Crystal  Symmetry  Case  Functional  Increase in the most magnetic element's local moment at the surface [μB]
Co2SeS3  Pm  -  the study of a magnetic slab (r2SCAN)  -0.41
tetragonal HfTaMn2Co4Sb4  No. 82  face: (1 1 0)  the study of a magnetic slab (r2SCAN)  0.05
Heusler Co2MnSi  -  -  the study of a magnetic slab (r2SCAN)  0.53
cubic Mn2TiSi  No. 225  -  the study of a magnetic slab (r2SCAN)  0.92